{"formula": "fluorinated anatase TiO2(101) carrying 5.2 on-top (terminal) and 5.2 bridging F per square nanometre", "case": "etch step *TiF + *O + HF(g) + H2O(g) → *TiF-F + *O-H + H2O(g), where F is shared with Ti (HF splitting its H-F bond over TiF and O, with H2O as the proton's relay), at a site with one Ti that starts bonded to O at 1.86, O at 1.93, O at 1.93, O at 1.96, O at 2.00 and F at 1.98 Å, 1.16 nm² cell", "xc": "HSE06-D3(BJ)//r2SCAN+rVV10", "remark": "not checked against measurements; a barrierless path may exist; a higher saddle may lie on the way; the product is barely a minimum; the saddle covers only a later part of the step; the saddle covers only part of the step", "reverse activation barrier with respect to the adsorbed final state [eV]": 0.01}
{"formula": "thermal ALD of NiSi on Ni/Si-terminated NiSi(010) (axes b < a < c) from Ni(EtCp)2, then SiHCl3, then H2", "case": "doses: 10 Pa for 2 s then 100 Pa for 10 s then 100 Pa for 10 s, with 5 s purges", "xc": "a mean-field microkinetic model on RPBE//rev-vdW-DF2 (worse than guessing on published processes)", "remark": "this model missed its lab check; may include a sideways shift of the top layer, which this method favours; growth from the precursor alone may be false; the model has no sink for the precursor's carbon, so any that stays limits growth; some by-products' volatility is assumed; saturation is unsure, as dense layers rebuild the surface; no growth of NiSi; that may be false, as this functional puts deposition too far uphill", "net areal density of Ni atoms added per cycle at 400 °C [atoms/nm²]": 0.00, "net areal density of Si atoms added per cycle at 400 °C [atoms/nm²]": 0.00}
{"formula": "hydroxylated wurtzite ZnO(0001), with 5.6 bridging OH per nm²", "case": "surface Zn atom (bonded to 4 O, and to O of the adsorbate; 1.1 Å below the adsorbate-free surface's top heavy atom; one of 2 alike) beside the adsorbed product of the step OH* + EtOH → OEt* + H2O, coverage 0.92 per nm²", "xc": "r2SCAN on r2SCAN+rVV10 geometries", "remark": "the slab has an unscreened polarization field; the product may have lower forms", "ground-state q_Bader(Zn) [e]": 1.32, "Q_Bader of Zn (final state, incl. core-hole charge) [e]": 1.88}
{"formula": "amorphous oxide with a metal composition of In:Ga:Zn = 5:1:3", "case": "metal with a share of the trapped electrons at an O vacancy (charge 0)", "xc": "HSE06 on r2SCAN geometries", "remark": "such values missed their lab check, which had only other elements; a learned potential made the glass; some sites may ionize in a larger cell; some sites aren't minima in HSE06", "¹¹⁵In C_Q magnitude (mean of 22 In sites) [MHz]": 216, "smallest absolute ¹¹⁵In quadrupole coupling constant C_Q among 22 sites where the atom is In [MHz]": 92, "¹¹⁵In quadrupole coupling e²qQ/h (C_Q), largest magnitude among 22 sites occupied by In [MHz]": 403, "1σ variation over 22 In sites in the unsigned ¹¹⁵In NMR quadrupolar coupling C_Q [MHz]": 77, "mean absolute nuclear quadrupole coupling constant C_Q of indium-115 across the 9 sites with 4 bonded oxygen neighbours [MHz]": 224}
{"formula": "the transition state for diffusion of B into the Si-terminated tetragonal WSi2(112) surface", "case": "1.2 B atoms/nm², between its most stable site up to 2.15 Å deep and that 2.15 to 4.3 Å deep", "xc": "rev-vdW-DF2", "remark": "the saddle leads to a state with a displaced host atom", "B height above the topmost atoms of the clean surface [Å]": -1.30, "nearest B–Si separation [Å]": 1.92, "nearest B–W separation [Å]": 2.39, "Bader effective charge of B [e]": -1.62}
{"formula": "(CH3)2NNH2 adsorbed on Rh(111) precovered with 1.9 acac per nm²", "case": "1.57 nm² cell, acac: acetylacetonate", "xc": "rev-vdW-DF2", "remark": "this method missed its lab check on clean surfaces", "energy of adsorption (negative = exothermic) [eV]": -1.78}
{"formula": "interstitial O near the interface of amorphous Al2O3 on monolayer MoS2", "case": "5.5 Å into the amorphous Al2O3 from interface 1, bonded to 2 Al + 1 O at charge +1, bonded to 3 Al at charge -2", "xc": "HISS", "remark": "one site in one model; not converged with the cell's size; its depth differs with its charge; the same calculation in HSE06 missed its lab check", "thermodynamic charge transition level ε(0/-2) relative to the valence band maximum of monolayer MoS2 [eV]": 1.14}
{"formula": "amorphous oxide with a metal composition of In:Ga:Zn = 10:1:1", "case": "105 O atoms, defect-free, quenched sample 6", "xc": "LAK on r2SCAN geometries", "remark": "such values missed their lab check; a learned potential made the glass", "mean abs(C_Q) of O-17 over all sites [MHz]": 2.85, "average magnitude of C_Q(¹⁷O) for the 36 O atoms bonded to 3 metals [MHz]": 3.95, "average magnitude of C_Q(¹⁷O) for the 69 O atoms bonded to 4 metals [MHz]": 2.28}
{"formula": "borophosphosilicate glass with a 3:2:14 molar ratio of boron to phosphorus to silicon (model composition Si28B6P4O75)", "case": "reaction B-O + HBr → B-Br + H-O of one molecule with one B-O bond, at the bond with the lowest transition state found", "xc": "rev-vdW-DF2 on r2SCAN+rVV10 geometries", "remark": "barely checked against measurements; the glass is a bond-switching model; probably about 0.2 eV too low, to judge by coupled cluster on molecules; the attacked bond doesn't fully break", "barrier height from the molecule's lowest-energy configuration adjacent to the bond [eV]": 1.09}
{"formula": "W on Ga's site with added H near the interface of amorphous SiO2 on β-Ga2O3(-201)", "case": "2.6 Å into the β-Ga2O3 from interface 1", "xc": "TASK", "remark": "one site in one model; not checked against measurements", "defect transition energy (+4/+3) measured upward from the top of the β-Ga2O3 valence band [eV]": 0.91, "defect transition energy (+3/+2) measured upward from the top of the β-Ga2O3 valence band [eV]": 1.99}
{"formula": "homogeneous gas reaction in which SiH(CH3)3 and GeH4 swap ligands to yield SiH2(CH3)2 and GeH3CH3", "xc": "ωB97M-V//ωB97X-D3(BJ)", "remark": "not checked against measurements", "enthalpy of reaction at 298 K [kJ/mol]": 18.6, "reaction free energy ΔG at 100 °C and 1 bar [kJ/mol]": 11.9, "reaction free energy ΔG at 200 °C and 1 bar [kJ/mol]": 10.1, "reaction free energy ΔG at 300 °C and 1 bar [kJ/mol]": 8.3, "reaction free energy ΔG at 400 °C and 1 bar [kJ/mol]": 6.6}
{"formula": "Si3N4 on the polar faces of Al0.25Ga0.75N", "case": "N atom (bonded to 3 Si at 1.70 to 1.86 Å; 1.9 Å from the defect's centre; 3.6 Å into the amorphous Si3N4 from the interface at the N face (000-1) of Al0.25Ga0.75N) at a Si dangling bond (backed by three N) (charge -1; 5.2 Å into the amorphous Si3N4 from the interface at the N face (000-1) of Al0.25Ga0.75N) in a stack", "xc": "PBEsol ΔSCF on HSE06 geometries", "remark": "atoms' shifts narrowly missed their lab check; one small model of the interface", "N 1s core-level shift relative to the same atom in the defect-free structure [eV]": -1.25, "N 1s chemical shift due to initial-state effects, relative to the same atom in the defect-free system [eV]": -1.04, "final-state term of ΔE_B(N 1s) relative to the same atom in the defect-free model [eV]": -0.21}
{"formula": "bare (100)-oriented copper surface", "case": "ordered monolayer of the carboxylic acid C7H5F9O2 (R-COOH → RCOO* + ½ H2, R = 1H,1H,2H,2H-perfluorohexyl), 2.25 molecules per nm², 1 per cell", "xc": "rev-vdW-DF2", "n(gauche) for the tail bonds [per cell]": 0, "average number of bonds anchoring the adsorbate to the surface [per molecule]": 3, "mean bonding distance between oxygen in the molecule and copper in the surface [Å]": 2.07}
{"formula": "hydroxylated α-cristobalite SiO2(101) (single silanols, 4.9 OH/nm²)", "case": "band of the Hf-O stretch of OH bonded to Hf (mixed with the bend of OH bonded to Hf; the 2nd highest in wavenumber of 3 such; one mode per cell) at the reacting site before the step Hf-O-H* + GaMe3 → Hf-O-GaMe2* + CH4 (earlier: HfCl4 binds at O-H and loses Cl as HCl, then H2O replaces the grafted group's Cl with OH, releasing HCl (three times)), 1.6 nm² cell", "xc": "rev-vdW-DF2", "average interatomic distance in the bonds that stretch [Å]": 1.998}
{"formula": "surface-hydroxylated m-HfO2(-111) (2.3 OH_t and 2.3 OH_br per nm²)", "case": "N atom (in C10H24N3W; bonded to 2 C and W, and to Hf of the surface) of the adsorbed product of the step O-H* + W(NtBu)2(NMe2)2 → O-W(NtBu)2(NMe2)* + HNMe2, coverage 0.76 per nm²", "xc": "PBEsol ΔSCF on r2SCAN+rVV10 geometries", "remark": "not checked against measurements; the product may have lower forms", "N 1s XPS binding-energy shift relative to the N with 2 C neighbours and one W neighbour in gas-phase W(NtBu)2(NMe2)2 [eV]": 0.06}
{"formula": "unsupported (101) nanosheet comprising 6 cationic layers of t-HfO2 (P42/nmc)", "case": "indexed on a 3.6 × 3.6 × 5.2 Å cell, with 2 H2O taken up on each face, doped with 2 Y for Hf and 1 O vacancy per 45 Å² cell, dopants in the outermost cation layer at the face with the lower vacuum level before doping", "xc": "r2SCAN on r2SCAN+rVV10 geometries", "remark": "the same calculation in r2SCAN+rVV10 missed its lab check; includes the doped film's leaving its phase; the doped film is only metastable with the dopants in the middle", "ΔE_seg of Y from the middle of the slab (favorable if < 0) [eV per Y]": -0.424}
{"formula": "amorphous Ga-Zn mixed oxide with a molar Ga-to-Zn ratio of 2:1", "case": "Ga atom (bonded to 4 O; 3.49 Å from the defect) at interstitial H (charge -1; as a hydroxyl; nearest metals Ga at 2.4 Å, Ga at 2.6 Å, Ga at 2.9 Å, Zn at 3.0 Å and Ga at 3.1 Å)", "xc": "LAK on r2SCAN geometries", "remark": "such values missed their lab check; a learned potential made the glass; metals trap two of the electrons", "⁷¹Ga quadrupole coupling constant (C_Q) [MHz]": -17.5}
{"formula": "otherwise H-covered Si(110)", "case": "band of the Si-H stretch of SiH bonded to Ge and two Si (one mode per cell) beside the reacting site before the step AsH3(g) → AsH2* + H* (at two bonded surface atoms (bare Ge and bare Ge)), 1.3 nm² cell", "xc": "r2SCAN+rVV10", "average interatomic distance in the bonds that stretch [Å]": 1.497, "Cartesian spring constant between the bonded atoms along the internuclear axis [eV/Å²]": 15.6}
{"formula": "nickel disilicide", "sg": "Fm-3m, no. 225", "case": "interstitial niobium diffusion", "xc": "r²SCAN", "magnetic moment of Nb at the transition state [μ_B]": 0, "relaxation volume ΔV_rel at the transition state [Å^3]": 26.6, "shortest Nb–Si separation in the transition-state geometry [Å]": 2.39, "shortest Nb–Ni separation in the transition-state geometry [Å]": 2.65}
{"formula": "germanium", "sg": "Fd-3m, no. 227", "case": "C on an interstitial site at the 90° Lomer dislocation, Burgers vector 1/2⟨110⟩, line along ⟨110⟩, glide plane (001), core structure: 5/7 ring, one defect per 16.1 Å of line", "xc": "r²SCAN", "remark": "the crystal between the cell's cores is strongly sheared", "shortest interatomic distance to C at the core in charge state 0 [Å]": 1.98, "net atomic charge of C at the dislocation core from Löwdin population analysis, charge state 0 [e]": -0.69, "distance r from the core center, most stable site, charge state 0 [Å]": 5.8, "percentage excess in Voronoi volume, in the pristine core, at its preferred site in charge state 0 [%]": 1.9}
{"formula": "cleavage of the Si–O bond by aqueous F⁻ in the SiF3-OSiH3 cluster model of SiO2", "case": "1 further explicit water, etchant at 1 mol/L, associative path", "xc": "PBE0-D3(BJ)/SMD//B3LYP-D4", "remark": "this method missed its lab check; no saddle was found, so a constrained structure stands in for it; with so few waters the separated reactants lie too high, so the etchant seems too reactive", "G(TS1) − G(separated reactants) for Si–O bond formation with H transfer at 25 °C [kJ/mol]": 29.5}
{"formula": "H_i in the interface region of HfO2 on In-terminated InP(001)", "case": "0.5 Å into the amorphous HfO2 from interface 2, the lower cation-terminated (001) face of InP against HfO2, bonded to 1 H at charge +1, bonded to 1 Hf + 1 In at charge -1", "xc": "TASK", "remark": "one site in one model; one charge is only metastable; the defect moves or rebonds away from this site; the same calculation in HSE06 missed its lab check", "+1/-1 trap level above the InP valence band edge [eV]": 1.85}
{"formula": "bare C54-phase TiSi2(001)", "case": "C atom (bonded to 3 H, and to Si of the surface) of intact adsorbed CH3, coverage 0.64 per nm²", "xc": "r2SCAN ΔSCF on r2SCAN+rVV10 geometries", "remark": "not checked against measurements; the thin slab distorts; the surface is metastable, as it has a lower form", "XPS chemical shift of C 1s vs. C bonded to 4 H in CH4(g) (adsorbate-free surface work function added) [eV]": -2.76, "carbon 1s chemical shift (initial-state part, relative to carbon bonded to 4 H in CH4 vapour, after adding the work function of the surface without adsorbates) [eV]": 0.89, "final-state (FS) term of the C 1s CLS (ref. C bound to 4 H in CH4 gas, adsorbate-free surface WF added) [eV]": -3.65}
{"formula": "InGaZnO4 (amorphous, quench rate = 3 K/ps)", "case": "O atom (of a hydroxyl; neighbours Ga at 1.95 Å (which has 5 O), In at 2.12 Å (6 O); H at 0.982 Å; 0.98 Å from the defect) at interstitial H (charge +1; as a hydroxyl; nearest metals Ga at 2.3 Å, Ga at 2.6 Å, In at 2.8 Å, Zn at 2.9 Å and In at 3.0 Å)", "xc": "r2SCAN ΔSCF", "remark": "a learned potential made the glass; includes a lasting rearrangement of the glass; without the cell's charged background, about 0.2 eV higher per unit of positive charge", "O 1s core-level shift (CLS) from the mean O binding energy in the pristine film [eV]": 0.77}